Simulation summary

transition-state theory on optB88-vdW//r²SCAN+rVV10 gives the reaction Ru(EtCp)2 → C14H17Ru* + H* (by C-H scission; Ru(EtCp)2 = bis(ethylcyclopentadienyl)ruthenium) at a full inhibitor layer of butanethiol (bound by BuSH → C4H9S* + ½ H2; 6.5 per nm²) on clean NiAl(110) (0.92 nm² surface unit cell, gas-phase pressure of 10 Pa) (remark: not checked against measurements; a surface atom is drawn up, over an unknown barrier; an inhibitor lifts off the surface, over an unknown barrier; crowded by its periodic images; from a constrained structure, not a true saddle; includes a rearrangement of the surface; its electronic state is in doubt; with estimated vibrations) an Arrhenius activation energy of the surface reaction starting from the adsorbed state at 250 °C of 3.02 eV and a log10[k(250 °C)/s⁻¹] for the adsorbed precursor state reacting of -15.1. transition-state theory on r²SCAN+rVV10 predicts that the reaction O-H* + MoCl5 → O-MoCl4* + HCl at a full inhibitor layer of FC6H4NH2 (bound by FC6H4NH2 + OH* → C6H5NF* + H2O; 3.6 per nm²), less one molecule per cell, on a-Al2O3 with a surface OH coverage of 7.2 per nm² (1.11 nm² surface unit cell, gas-phase pressure of 10 Pa) (remark: not checked against measurements; one patch of a glass that a learned potential made; other bonds change too; the slab has a lower form; with estimated vibrations) has a log10 of the site-normalised net rate (s⁻¹) at 250 °C, parallel reactions not considered of 2.7, a log10 of the site-normalised net rate (s⁻¹) at 400 °C, parallel reactions not considered of 2.0 and a log10 of the site-normalised net rate (s⁻¹) at 550 °C, parallel reactions not considered of 1.5. transition-state theory on optB88-vdW//r²SCAN+rVV10 gives MoO2Cl2 adsorbed on a full inhibitor layer of (dimethylamino)trimethylsilane (bound by SiMe3(NMe2) + F* → C2H6N* + SiC3H9F; 2.5 per nm²), less one molecule per cell, on HfO2 (amorphous, 6.7 surface F per nm²) (1.19 nm² surface unit cell, gas-phase pressure of 10 Pa) (remark: not checked against measurements; one patch of a glass that a learned potential made; the slab has a lower form; with estimated vibrations) a log10 θeq of the intact molecule at 400 °C, neglecting reactions of -4.9. transition-state theory on rev-vdW-DF2//r²SCAN+rVV10 gives the reaction Mo(PhEt)2 → Mo(PhEt)* + PhEt (Mo(PhEt)2 = bis(ethylbenzene)molybdenum) on native oxide of tungsten, modeled as amorphous WO3 with 4.1 OH per nm² (1.46 nm² surface unit cell, gas-phase pressure of 10 Pa) (remark: this method missed its lab check on sticking probabilities; a lower path may exist; an upper limit; from a constrained structure, not a true saddle; its electronic state is in doubt; one patch of a glass that a learned potential made; with estimated vibrations) a base-10 logarithm of the reactive sticking coefficient, 250 °C of -4.8. ωB97M-V//r²SCAN+rVV10 gives bis(hexafluoroacetylacetonato)copper adsorbed on a full inhibitor layer of (dimethylamino)trimethylsilane (bound by SiMe3(NMe2) + H* → SiC3H9* + C2H7N; 2.8 per nm²), less one molecule per cell, on a-SiO2 with a surface OH coverage of 4.1 per nm² (slab cell with a surface area of 1.45 nm²) (remark: not checked against measurements; one patch of a glass that a learned potential made; the slab has a lower form) an energy of molecular adsorption, with negative values meaning bound of -1.03 eV. transition-state theory on optB88-vdW//r²SCAN+rVV10 predicts that H2 adsorbed on Cu2O(100) with 5.6 bridging OH per nm² (a model of copper's native oxide), carrying the product of O-H* + MoOF4 → O-MoOF3* + HF (1.43 nm² cell) (remark: not checked against measurements; the precursor's own reaction is doubtful) has an activation energy for molecular desorption from the Arrhenius equation at 250 °C of 0.01 eV, a lg(k_des/s⁻¹), molecular desorption, T = 150 °C of 12.5, a lg(k_des/s⁻¹), molecular desorption, T = 250 °C of 12.6, a lg(k_des/s⁻¹), molecular desorption, T = 350 °C of 12.6 and a lg(k_des/s⁻¹), molecular desorption, T = 450 °C of 12.6. transition-state theory on r²SCAN+rVV10 gives the reaction [C6H9]* + RuO4 → [C6H9]O2RuO2* at a full inhibitor layer of 1-hexyne (bound by BuCCH → C6H9* + ½ H2; 6.3 per nm²), less one molecule per cell, on bare Ru(0001) (1.57 nm² cell, gas at 10 Pa) (remark: not checked against measurements; from a constrained structure, not a true saddle; the rate leaves out the wait in a deeper state, so may be far too fast; the top may be a constrained point on the way into the layer; with estimated vibrations) a log10 of the rate constant of the reverse reaction in s⁻¹ at 250 °C of -4.8 and a base-10 logarithm of the reactive sticking coefficient, 250 °C of 0.0. HSE06-D3(BJ)//r²SCAN+rVV10 gives the reaction MoO2Br* + H2 → MoHO2* + HBr on amorphous TiO2 with 4.1 OH nm⁻² after the reaction O-H* + MoO2Br2 → O-MoO2Br* + HBr (slab cell with a surface area of 1.46 nm²) (remark: not checked against measurements; one patch of a glass that a learned potential made; the precursor's own reaction is doubtful) an activation energy Ea referenced to the adsorbed state of 1.29 eV, an apparent activation energy relative to the separated reactants of 1.17 eV, a reaction energy from the separated reactants to the adsorbed products of 0.65 eV, an E(separated products) − E(separated reactants) of 1.11 eV and a desorption energy E_des of the gas-phase product of 0.47 eV. transition-state theory on rev-vdW-DF2//r²SCAN+rVV10 predicts that the reaction Ru(dmpd)2 → Ru(dmpd)* + dmpd* (Ru(dmpd)2 = bis(2,4-dimethylpentadienyl)ruthenium) on bare Cu(111) (1.48 nm² cell, gas at 10 Pa) (remark: this method missed its lab check on sticking probabilities; crowded by its periodic images; from a constrained structure, not a true saddle; the product can fall back, so it assumes a further step that takes 1 s; with estimated vibrations) has a log10 of the site-normalised net rate (s⁻¹) at 150 °C, parallel reactions not considered of -10.6, a log10 of the site-normalised net rate (s⁻¹) at 250 °C, parallel reactions not considered of -8.8, a log10 of the site-normalised net rate (s⁻¹) at 350 °C, parallel reactions not considered of -8.4 and a log10 of the site-normalised net rate (s⁻¹) at 450 °C, parallel reactions not considered of -9.1. r²SCAN+rVV10 predicts that the reaction [C3H4F3S]* + MoCl5 → Cl* + [C3H4F3S]MoCl4 at a full inhibitor layer of CF3C2H4SH (bound by CF3C2H4SH → C3H4SF3* + ½ H2; 5.9 per nm²) on bare Mo(110) slab (slab cell with a surface area of 1.54 nm²) (remark: not checked against measurements; a structure isn't fully relaxed; the top may be a constrained point on the way into the layer) has an apparent activation energy relative to the separated reactants of 4.01 eV. transition-state theory on optB88-vdW//r²SCAN+rVV10 gives the reaction [C4H9S]* + AlHMe2 → Me* + [C4H9S]AlHMe (AlHMe2 = hydridodimethylaluminium) at a full inhibitor layer of butanethiol (bound by BuSH → C4H9S* + ½ H2; 5.6 per nm²), less one molecule per cell, on bare TiN(100) (1.78 nm² cell, gas at 10 Pa) (remark: not checked against measurements; from a constrained structure, not a true saddle; other bonds change too; the products lie above the transition state; the reference layer relaxed to a lower form; the top may be a constrained point on the way into the layer; with estimated vibrations) a log10 of the site-normalised net rate (s⁻¹) at 150 °C, parallel reactions not considered of -5.6, a log10 of the site-normalised net rate (s⁻¹) at 250 °C, parallel reactions not considered of -4.5 and a log10 of the site-normalised net rate (s⁻¹) at 350 °C, parallel reactions not considered of -4.1. r²SCAN+rVV10 predicts that bis(ethylcyclopentadienyl)ruthenium adsorbed on a full inhibitor layer of butanethiol (bound by BuSH + NH2* → C4H9S* + NH3; 3.4 per nm²), less one molecule per cell, on 2×1 reconstruction of Si(100) with one NH2 and one H coadsorbed on each dimer and NH2 at the same end of every dimer in a row (slab cell with a surface area of 1.18 nm²) (remark: crowded by its periodic images) has a closest approach of the molecule's Ru to any inhibitor H atom of 3.13 Å and a height of the precursor Ru atom above the topmost heavy atom of the undisturbed layer of -0.4 Å.